First-principles data

formula & space group & system & theory & remark & ⁶⁹Ga quadrupole coupling constant [MHz] & site spin magnetisation (Voronoi-cell integration) [electrons] \\
\hline
wurtzite GaN & P63mc & Li on Ga's site next to Sc on Ga's site, charge 0, spin 1, about Cs symmetry, nucleus: Ga with 4 N at 1.93 to 1.96 Å, 1.96 Å from the atom with the most spin, mean of 2 alike & r2SCAN on HSE06 geometries & - & 12.2 & -0.005 \\
monoclinic gallium(III) oxide & - & potassium atom occupying a gallium lattice site (K$_\text{Ga}$), charge -1, spin 1/2, on the Ga site with 6 O at a mean 2.00 Å, about C1 symmetry, nucleus: Ga with 6 O at 1.95 to 2.08 Å, 2.08 Å from the atom with the most spin & DD-PBE0 on HSE06 geometries & this charge is never the stable one & -19.3 & -0.005 \\